Calculated properties

Within DFT-HSE06, interstitial N next to interstitial N in wurtzite AlN in P63mc (charge +1, spin 1/2, about C1 symmetry, nucleus: N with 2 N at 1.34 to 1.39 Å and 1 Al at 1.78 Å, part of the defect, 1.34 Å from the atom with the most spin) is found to have a ¹⁴N Fermi contact hyperfine constant of 20.5 MHz, a ¹⁴N dipolar HFCC A_dip (A∥ = A_iso + 2A_dip) of 19.8 MHz, a ¹⁴N NQCC of 4.68 MHz, a quadrupolar asymmetry parameter ηQ of 0.46, a local spin population from Voronoi analysis of 0.321 electrons and a spin-up minus spin-down s occupation in the atom's PAW sphere of 0.011 electrons.
Within r²SCAN ΔSCF on r²SCAN+rVV10 geometries, an S atom (bonded to 2 H, and to Cu of the surface) of intact adsorbed H2S on bare Cu(100) (coverage 0.99 per nm²) (remark: not checked against measurements) is found to have a XPS chemical shift of S 2p3/2 vs. S bonded to 2 H in H2S(g) (adsorbate-free surface work function added) of -1.46 eV, a S 2p3/2 binding-energy shift excluding final-state relaxation, with the pre-adsorption surface work function added (reference: S bonded to 2 H in gas-phase H2S) of 1.88 eV and a final-state (FS) term of the S 2p3/2 CLS (ref. S bound to 2 H in H2S gas, adsorbate-free surface WF added) of -3.34 eV.
Within RPBE ΔSCF on r²SCAN+rVV10 geometries, an N atom (in C6H18N3Ti; bonded to 2 C and Ti, and to Co of the surface) of the adsorbed product of the step Ti(NMe2)4 → Ti(NMe2)3* + NMe2* on bare Co(0001) (coverage 1.19 per nm²) (remark: not checked against measurements; the product may have lower forms) is found to have a N 1s binding energy shift with respect to N bound to 2 C and one Ti in gas-phase TDMAT (work function of the adsorbate-free surface added) of 0.34 eV.
a Ga-site vacancy close to the HfO2/GaN(0001) interface (in GaN, 4.2 Å from interface 2 (GaN (000-1), N face, against HfO2), 4 N neighbours) was studied in DFT-HSE06 (remark: one site in one model; the defect moves or rebonds away from this site; this method missed its lab check), where its isotropic N-14 hyperfine coupling constant of the atom with the largest spin density, charge state +2 equals 54.7 MHz.
An O atom (bonded to 3 Ga; 2.86 Å from the defect) at interstitial H (charge -1; as a hydroxyl; nearest metals Ga at 2.3 Å, Zn at 2.6 Å, In at 2.7 Å, Ga at 2.8 Å and In at 2.8 Å) in amorphous oxide with a metal composition of In:Ga:Zn = 3:1:2 was studied in DFT-r2SCAN (remark: such values missed their lab check; a learned potential made the glass; it may ionize in a larger cell; metals trap two of the electrons, and in HSE06 such forms are almost never as stable as charge +1), where its NQCC C_Q for ¹⁷O equals 6.50 MHz and its ηQ equals 0.06.
Within HISS, a Si dangling bond back-bonded to three Si atoms near the HfO2/Si(001) interface (0.6 Å into the Si from interface 1, the upper (001) face of Si against HfO2, total charge 0, reaction: Si• + NH3 → Si-NH2 + H) (remark: one path at one site in one model; the bonds that change differ from those named; the released atom ends up bonded, not free; not checked against measurements) is found to have an ETS relative to neutral DB + NH3(g) of 1.63 eV.
Within rev-vdW-DF2, the transfer of one hydrogen atom from SiH2Cl2* to the surface, leaving SiHCl2*, on NiSi(111) (Ni/Si-terminated, 8.6 preadsorbed CO/nm²) (A = 1.16 nm²) (remark: not checked against measurements; the surface itself rearranges; the layer rearranges into a higher form than its reference, and a lower one may exist) is found to have a ΔE of reaction with adsorbates at infinite separation of -0.14 eV.
An added O atom (bonded to 3 Ga at 1.89 to 1.90 Å; 1.0 Å into the GaN from the interface at the N face (000-1) of GaN) at an N dangling bond (backed by three Ga) with O in place of the N (charge 0; 1.0 Å into the GaN from the interface at the N face (000-1) of GaN) in a stack of GaN capped with SiO2 on its polar surfaces was studied in HSE06 ΔSCF (remark: atoms' shifts narrowly missed their lab check; one small model of the interface; includes this model's interface dipole), where its ΔEB(O 1s) referenced to the average line position inside the a-SiO2 layer without the defect equals -0.48 eV.
gaseous InCl2(OCH2CF3) (name: dichloro(2,2,2-trifluoroethoxo)indium) was studied in binary-encounter-Bethe (BEB) theory on Hartree-Fock orbitals with an ωB97M-V threshold (remark: not checked against measurements), where its Maxwell-averaged electron ionisation rate coefficient ⟨σv⟩ at Te = 2 eV equals 1.6e-16 m³/s, its Maxwell-averaged electron ionisation rate coefficient ⟨σv⟩ at Te = 3 eV equals 1.8e-15 m³/s and its Maxwell-averaged electron ionisation rate coefficient ⟨σv⟩ at Te = 5 eV equals 1.4e-14 m³/s.
SiF4 adsorbed on hydroxylated bixbyite In2O3(111), with 3.4 bridging OH per nm² (coverage 0.56 per nm², intact) was studied in rev-vdW-DF2//r²SCAN+rVV10 (remark: not checked against measurements), where its ΔE_ads (negative means binding) equals -1.26 eV.
Within DFT-r2SCAN, an O atom (bonded to 1 In and 3 Zn; 2.75 Å from the defect) at an O vacancy (charge +2; the missing O was bonded to 2 In and 2 Zn; nearest metals In at 2.2 Å, Zn at 2.2 Å, In at 2.3 Å, Zn at 2.8 Å and Zn at 3.4 Å) in a-In-Zn-O (cation ratio In:Zn = 1:2) (remark: not checked against measurements; a learned potential made the glass; without the cell's charged background, about 0.2 eV higher per unit of positive charge; with the core hole its sign may differ) is found to have an O 1s XPS binding energy shift (initial-state approximation) referenced to the mean of all O sites in the defect-free film of 0.55 eV and an O 1s binding energy shift in the initial-state approximation, relative to the same atom without the defect of 0.14 eV.
Within PBE0-D3(BJ) on r²SCAN+rVV10 geometries, one triplet O2 molecule in a-HfO2 (deepest energy well in a single cell, centered 1.62 Å from the closest atom of the undisturbed matrix, with a closest contact of 2.27 Å between O and Hf) (remark: not checked against measurements; a learned potential made the glass; bonds of the glass change; the search can miss sites where the gas takes an electron or reacts) is found to have an E_sol (vs. free gas, < 0 if bound) of 1.95 eV.
Within DFT-PBEsol, the band of the symmetric C-H stretch of CH3 bonded to Si (3 modes per cell) at the reacting site after the step O-H* + SiMe3(NMe2) → O-SiMe3* + HNMe2 on amorphous InGaZnO4 slab bearing 6.9 OH per square nanometer of surface (simulation cell of 1.2 nm²) (remark: such values missed their lab check in r2SCAN+rVV10; one small patch, and a learned potential made the glass; the product may have lower forms) is found to have an intensity-weighted harmonic frequency ΣI_iω_i/ΣI_i of 2921 cm-1.
Within DFT-HSE06, B on Si's site next to Mg on Si's site in 4H-SiC in P63mc (on the quasi-cubic site of Si and the quasi-cubic site of Si, net spin 2 μB at charge -1 and 1 μB at charge -2) (remark: the spin is unsure) is found to have a (−/2−) double acceptor level above the valence band of 1.05 eV and a (−/2−) double acceptor level below the conduction band of 2.09 eV.
Within ωB97M-V//ωB97X-D3(BJ), the gas-phase dissociation PtCl2(PMe3)⁺ → PtCl2⁺ + PMe3 (remark: not checked against measurements) is found to have a 0 K dissociation energy of 5.46 eV.
a bilayer of GaSe-type Ga2SSe (Se-Ga-Ga-S from the bottom) on GaSe in AbbA CbbC stacking (stacking notation starts at the bottom, capitals mark anions, common in-plane lattice imposed on the layers) was studied in HSE06 on r²SCAN+rVV10 geometries (remark: not checked against measurements), where its E_VBM relative to the top-surface vacuum level, at k = Γ + 0.17(K − Γ) equals -6.266 eV, its projected weight of the highest-energy valence band state on layer 1 from the bottom equals 50 %, its projected weight of the highest-energy valence band state on layer 2 from the bottom equals 50 %, its E_CBM(Γ) − E_vac (top side) equals -3.699 eV, its CBM weight on layer 1 from the bottom equals 22 % and its CBM weight on layer 2 from the bottom equals 78 %.
Within DFT-PBEsol, a (110)-oriented SrTiO3/SrHfO3 perovskite superlattice ((3/1) cation-plane superlattice, fully relaxed to zero stress, SG P21, pseudocubic setting a ≤ b, single-domain, 0 K, constant strain) (remark: the same calculation in r2SCAN+rVV10 missed its lab check; the cell is polar, so this may be a frozen ferroelectric's response; omits the quantum motion that keeps real SrTiO3 non-polar) is found to have a smallest eigenvalue of the static dielectric tensor of 40.0, a second-largest eigenvalue of the total (electronic + ionic) dielectric tensor of 85.3 and a maximum static dielectric eigenvalue ε_max of 144.
An O atom (in C2H5OSb; bonded to C and Sb) of the adsorbed product of the step O-Sb(OEt)2* + H → O-Sb(OEt)* + EtOH (earlier: Sb(OEt)3 binds at O-H and loses OEt as EtOH) on α-cristobalite SiO2(101) with 4.9 single silanols per nm² (coverage 0.61 per nm²) was studied in r²SCAN on r²SCAN+rVV10 geometries (remark: the product may have lower forms), where its Bader effective charge of oxygen in the ground state equals -1.17 e.
A kink in the B step (close-packed, with a triangular microfacet) on the (111) surface of iridium in Fm-3m, No. 225 (non-reconstructed (17 19 9) vicinal model, 12.2 Å between kinks, 7.8 Å terraces) was studied in DFT-PBEsol, where its E_kink(unrelaxed) − E_kink(relaxed) equals 78 meV and its excess broken bonds per kink over a straight step (bond length ≤ 3.25 Å) equals 1.
Within DFT-r2SCAN, a vacancy–C defect pair (V_{As}–C_{As}) in aluminum arsenide (charge +2, Cs symmetry, local vibrational mode: the 7th highest of 8, in a phonon gap) (remark: the structure may be metastable in r2SCAN) is found to have a fractional contribution to the mode's kinetic energy from the larger contributor of 2 aluminum atoms 2.03 Å from the defect's carbon of 0.23, a proportion of the vibrational mode's kinetic energy carried by an Al neighbour 2.03 Å away from the C of the defect (lesser share of 2 such neighbours) of 0.20, a fractional contribution of the defect's carbon atom to the kinetic energy of the mode of 0.10, a squared amplitude of the normalised mass-weighted eigenvector on one Al atom at a distance of 2.04 Å from the defect C of 0.07, a normalized kinetic energy distribution (KED) weight of the As atom contributing most to the mode out of 3 nearby of 0.07 and a fraction of the mode's kinetic energy on a nearby As atom (2nd largest contribution among 3 such atoms) of 0.06.
Within r²SCAN+rVV10, the reaction Si2H6(g) + H* → Si2H5* + H2(g) (exchange with a surface group; the molecule's Si atom gives one of its own H atoms to the leaving group, and takes the surface's) at a surface Ge atom on Ge(110) surface with H termination (surface supercell of 1.36 nm²) (remark: not checked against measurements) is found to have a reactant adsorption energy (negative if bound) of -0.22 eV, an E_rxn (separated products vs. separated reactants) of -0.38 eV, a reaction energy from separated reactants to adsorbed products, before desorption of -0.40 eV and a product desorption energy of 0.02 eV.
Within ωB97M-V/SMD//B3LYP-D4, the aqueous reaction Si(OH)3-OH + H3PO4 (Si-O bond cleavage) (1 explicit waters beyond the reactants, c(etchant) = 1 mol/L, associative) (remark: this method missed its lab check; in ωB97M-V/SMD it lies below a neighboring minimum, so is no barrier from that side) is found to have a ΔG‡(TS1) vs. separated reactants (Si–O formation + H transfer, 25 °C) of 48.9 kJ/mol.
diffusion of the pair of substitutional As and a vacancy on Si sites along the coincidence interface of tetragonal MoSi2(110) with Ti-terminated TiN(111) (4:9 lattice match, 0.1° rotation, strains of 0.9% and 0.6% in TiN) was studied in DFT-PBEsol (remark: the same calculation in r2SCAN missed its lab check; an idealized interface), where its migration activation energy Ea,m parallel to [-111] equals 2.38 eV, its in-plane migration barrier perpendicular to [-111] equals 2.38 eV, its excess migration barrier over bulk for the easiest direction equals 1.47 eV and its migration barrier in the easiest direction minus the bulk's, plus the segregation energy equals 0.29 eV.
Within DD-PBE0, H interstitial in amorphous Ga2O3 (remark: a learned potential made the glass; the activation energy is too high, to judge by measurements) is found to have a sample-to-sample standard deviation of the long-range migration barrier out of the deepest site, charge state +1 of 0.19 eV.
Pt diffusion via vacancies in Ti2CN in I41/amd, No. 141 (alloy with ordered site occupancy, diffusing atom at a Ti lattice site, forming a pair with a missing Ti atom) was studied in DFT-r2SCAN (remark: not checked against measurements), where its vacancy–solute binding energy, positive for attraction equals 0.55 eV.
Hf at the Mg position in magnesia (q = +1, S = 1/2, n_def = 1 × 10²⁰ cm⁻³, no scattering by free electrons or holes) was studied in r²SCAN + T-matrix and Boltzmann transport (remark: this method missed its lab check on dopants that give free carriers; the defect's scattering is probably a little low; leaves out scattering by the defect's spin or reorientation), where its phonon thermal conductivity at 300 K with defect-induced force-constant changes but no mass difference equals 39.6 W/mK.
Ge on Y's site next to N on O's site in cubic Y2O3 in Ia-3 (charge +3, spin 1/2, on the Y site with 6 O at a mean 2.28 Å, about C1 symmetry, nucleus: O with 1 Ge at 1.94 Å and 3 Y at 2.34 to 2.40 Å, 2.87 Å from the atom with the most spin) was studied in r²SCAN on HSE06 geometries, where its ¹⁷O quadrupole coupling constant equals -4.58 MHz and its local spin population from Voronoi analysis equals 0.023 electrons.
Within DFT-HSE06, an O vacancy with added H near the interface of nitrided SiO2 on the polar faces of 4H-SiC (0.6 Å into nitrided a-SiO2 from interface 2 (C-face 4H-SiC(000-1)/SiO2)) (remark: one site in one model; the passivant doesn't stay bonded at the defect) is found to have a net spin magnetic moment in charge state +1 of 0.00 Bohr magnetons, a H–N bond length, the shortest bond of the H atom, in charge state +1 of 1.029 Å and an IAO atomic charge of H for the defect in charge state +1 of 0.34 e.
Within r²SCAN+rVV10, the ML PtS2/ML Al2Te3 vdW heterostructure (Al2Te3 in the polar α-In2Se3 phase) (30°-twisted 2×2-on-√3×√3 heterostructure, misfit strain in the polar layer, its octahedral side in contact, its dipole directed away from PtS2) (remark: not checked against measurements) is found to have a valence band maximum relative to the vacuum above (at 0.40 of the way from Γ to K in the supercell's folded zone) of -6.001 eV, a projected weight of the highest-energy valence band state on layer 1 from the bottom of 100 %, a projected weight of the highest-energy valence band state on layer 2 from the bottom of 0.00 %, a conduction band minimum relative to the vacuum above, at M in the supercell's folded zone of -4.883 eV, a CBM weight on layer 1 from the bottom of 80 % and a CBM weight on layer 2 from the bottom of 20 %.
Sc on Ga's site next to a vacancy of Ga in wurtzite GaN in P63mc (net spin 2 μB at charge -1 and 1 μB at charge -2) was studied in DFT-r2SCAN (remark: the carrier moves to other atoms on the way, and a lower barrier may exist; such barriers missed their lab check, and real ones can be far lower), where its classical barrier for electron capture at charge state -1 (configuration-coordinate diagram) equals 0.51 eV and its Marcus activation energy for electron capture by the defect in charge state -1 equals 0.28 eV.
An O atom (bonded to 2 In and 2 Ga; to 1 In and 2 Ga without the defect; 3.02 Å from the defect) at an O vacancy (charge +2; the missing O was bonded to 1 In and 2 Ga; nearest metals Ga at 1.9 Å, Ga at 2.3 Å, In at 2.5 Å, In at 3.0 Å and Ga at 3.2 Å) in amorphous oxide with a metal composition of In:Ga:Zn = 2:3:1 was studied in LAK on r²SCAN geometries (remark: such values missed their lab check; a learned potential made the glass), where its NQCC C_Q for ¹⁷O equals -2.26 MHz.
Within PBEsol on rescaled r²SCAN geometries, a free-standing 0.45 nm thick (001) film of Cu3Al in Pmmn, No. 59 ([010] transport at 300 K, Al/Cu termination on both sides with the cut 0.77 Å above the next Cu layer, 4 atomic layers, axes chosen so that a is shorter than b) (remark: not checked against measurements) is found to have a ballistic-limit G/W of 8.26 G₀/nm, a ballistic conductance per unit area of 1.43 ×10¹⁵ S/m², a bulk-normalized ballistic conductance per area of 1.49 and a conductivity relative to bulk at the same constant relaxation time of 1.64.